Calculated properties

We ran r2SCAN on tetragonal Sc₂IrCd (space group P4/mmm, tetragonal) and found that its root-mean-square Fermi speed ⟨v_F²⟩^(1/2) is 5.03 10⁵ m/s, its plasma frequency for light polarized along a is 3.56 eV, its b-axis plasma frequency is 5.07 eV and its c-axis plasma frequency is 3.72 eV. We ran r²SCAN+rVV10 on monoclinic BaBi₂ (space group P2₁/m, monoclinic) and found that its plasma frequency for light polarized along a is 1.34 eV, its b-axis plasma frequency is 1.89 eV, its c-axis plasma frequency is 0.96 eV and its ħω_p (largest principal component) is 1.89 eV. When CuAu-ordered GaAlAs2 (space group P-4m2) is calculated with r2SCAN, the cell volume per atom is 23 Å3/atom. We ran phonons alone in r²SCAN, at 300 K on L12 YPt3 (space group Pm-3m) and found that its electronic mean free path ℓ at T = 300 K calculated with r²SCAN is 11.0 nm. We ran r2SCAN on Ac2S3 (space group R-3c) and found that its κ_lat along the a axis at 300 K from the phonon Boltzmann equation in r2SCAN is 3.56 W/m·K, its κ_lat,b (300 K, BTE, r2SCAN) is 3.56 W/m·K, its c-axis lattice thermal conductivity at 300 K from the Boltzmann transport equation with r2SCAN is 3.12 W/m·K, its κ-weighted median phonon MFP (r2SCAN, BTE, 300 K) is 83.7 nm, its average lattice thermal conductivity κL at 300 K without isotope scattering (Boltzmann transport equation, r2SCAN) is 3.42 W/m·K and its τ_4ph⁻¹/τ_tot⁻¹ for heat-carrying modes (r2SCAN-BTE, T = 300 K) is 6.3 %. When tetragonal Sr₃Ga₂O₆ (space group I4/mmm, tetragonal) is calculated with HSE06, the theoretical energy gap is 2.9 eV. When the (2 0 1) surface plane of monoclinic LaAu₃Si₂ (space group C2/m, monoclinic) is calculated with r2SCAN, the work function φ is 3.4 eV. When rhombohedral BaSrO₂ (space group R3̄m, rhombohedral) is calculated with r²SCANh, the static dielectric constant is 27. When trigonal Ba₂MgH₆ (space group P3̄m1, trigonal) is calculated with r2SCAN, the cell volume per atom is 14 Å3/atom. When ErGeH (space group Cmcm) is calculated with r²SCAN+rVV10, the incompressibility is 94 GPa. We ran r2SCAN on monoclinic Na₂Ca₂TeO₆ (space group C2/m, monoclinic) and found that its κ_lat along the a axis at 300 K from the phonon Boltzmann equation in r2SCAN is 6.80 W/m·K, its κ_lat,b (300 K, BTE, r2SCAN) is 5.85 W/m·K, its c-axis lattice thermal conductivity at 300 K from the Boltzmann transport equation with r2SCAN is 3.69 W/m·K, its κ-weighted median phonon MFP (r2SCAN, BTE, 300 K) is 42.5 nm, its average lattice thermal conductivity κL at 300 K without isotope scattering (Boltzmann transport equation, r2SCAN) is 5.22 W/m·K and its τ_4ph⁻¹/τ_tot⁻¹ for heat-carrying modes (r2SCAN-BTE, T = 300 K) is 9.4 %. When hexagonal Th₇Te₁₂ (space group P6̄, hexagonal) is calculated with r²SCAN+rVV10, the ρ_calc is 8.86 g/cm³, the signed distance to the hull of all other phases (positive above) is -44 meV/atom, the cohesive energy (E_coh) is 5.38 eV/atom and the density of states at the Fermi energy is 0.28 per eV per atom. When orthorhombic Hf₂ZrN₄ (space group Pnma, orthorhombic) is calculated with HSE06, the cell volume per atom is 12 Å3/atom. We ran r2SCAN on orthorhombic ScIn₂S₄ (space group Imma, orthorhombic) and found that its net spin moment is 0.0 μ_B/atom. We ran r²SCAN+U on triclinic LiV₄OF₁₁ (space group P1, triclinic) and found that its shear modulus is 42 GPa and its Young's modulus (Y) is 98 GPa. When cubic CuAl₅Se₈ (space group F4̄3m, cubic) is calculated with HSEsol, the net spin moment is 0.0 μ_B/atom. When tetragonal PuNi₂Ge₂ (space group I4/mmm, tetragonal) is calculated with r2SCAN, the cell volume per atom is 16 Å3/atom. When triclinic CuV₂O₆ (space group P1̄, triclinic) (temperature: 300) is calculated with Boltzmann equation in PBEsol, the average phonon linewidth-to-frequency ratio at 300 K from the Boltzmann transport equation with PBEsol is 4.46 % and the relative contribution of phonon coherences to the lattice thermal conductivity at 300 K (BTE, PBEsol) is 13.98 %. When trigonal WTeSe (space group P3̄m1, trigonal) (temperature: 900, carriers: electrons, doping: 19) is calculated with r2SCAN, the electron mobility μe at 900 K along the second-highest-mobility axis (AMSET) is 70 cm²/(V s), the polar optical phonon (POP) fraction of intrinsic electron scattering at 900 K is 58 %, the inverse electron lifetime due to polar phonons in the impurity-free crystal at 900 K is 18.0 per ps, the μe (n = 10¹⁹ cm⁻³, 900 K, AMSET) is 35 cm²/(V s), the electron conductivity σn at 900 K (10¹⁹ electrons/cm³, AMSET) is 57 S/cm and the electron deformation potential is 2.0 eV. When Na2Sc(CO3)(PO4) (space group P21/m) is calculated with an optimally tuned hybrid (PBE-based), the theoretical difference between the minimum direct gap and the fundamental gap with the optimally tuned hybrid functional is 0.07 eV, the optimally tuned short-range exact-exchange fraction is 40.0 % and the spread of the Wannier function used for tuning is 1.48 Å². We ran r2SCAN on V2NiGa (space group F-43m) and found that its cell volume per atom is 13 Å3/atom. We ran HSE06 on cubic MgUF₆ (space group Fm3̄m, cubic) and found that its theoretical direct band gap is 3.61 eV. We ran r²SCAN+rVV10 on monoclinic Ba₈Rh₂H (space group C2/m, monoclinic) and found that its cell volume per atom is 45 Å3/atom. We ran r²SCAN+U on monoclinic Ba₂CrO₄ (space group P2₁/c, monoclinic) and found that its incompressibility is 66 GPa. When the (1 1 1) surface plane of orthorhombic Nb₂B₃ (space group Cmcm, orthorhombic) is calculated with r2SCAN, the surface energy γ is 2.7 J m-2. We ran r2SCAN on cubic Rb₂GeTeO₆ (space group Fm3̄m, cubic) and found that its net spin moment is 0.0 μ_B/atom. When cubic HfZrMo₂ (space group Fm3̄m, cubic) is calculated with r2SCAN, the incompressibility is 154 GPa. We ran r²SCAN+rVV10 on ScPd (space group Pm-3m) and found that its ρ_calc is 7.11 g/cm³, its signed distance to the hull of all other phases (positive above) is -69 meV/atom, its cohesive energy (E_coh) is 5.23 eV/atom and its density of states at the Fermi energy is 0.59 per eV per atom. We ran r2SCAN on beta-Ga₂O₃ (space group C2/m, monoclinic) and found that its κ_lat along the a axis at 300 K from the phonon Boltzmann equation in r2SCAN is 13.51 W/m·K, its κ_lat,b (300 K, BTE, r2SCAN) is 22.23 W/m·K, its c-axis lattice thermal conductivity at 300 K from the Boltzmann transport equation with r2SCAN is 16.52 W/m·K, its κ-weighted median phonon MFP (r2SCAN, BTE, 300 K) is 72.7 nm, its average lattice thermal conductivity κL at 300 K without isotope scattering (Boltzmann transport equation, r2SCAN) is 17.69 W/m·K and its τ_4ph⁻¹/τ_tot⁻¹ for heat-carrying modes (r2SCAN-BTE, T = 300 K) is 4.8 %. Experiment gives it a thermal conductivity of 21 W/(m K) (β) and a thermal conductivity of 0.2 W/(cm K) (β). We ran r2SCAN on the (11-4) surface of CdGa4Sb4Se (space group Cm) and found that its surface energy γ is 0.5 J m-2. When rhombohedral Ni₃Cu₅ (space group R3̄m, rhombohedral) is calculated with r2SCAN, the cell volume per atom is 11 Å3/atom. We ran r2SCAN on rhombohedral ZrNbN₂ (space group R3̄m, rhombohedral) and found that its cell volume per atom is 11 Å3/atom.